DFT results

Sc6SiGe2Se3 (space group C2/m) / LAK (remark: doubtful: it includes the strain energy of another functional's geometry) / ΔE_mix vs. R3̄m Sc₂GeSe and R3̄m Sc₂SiSe -0.424 meV atom⁻¹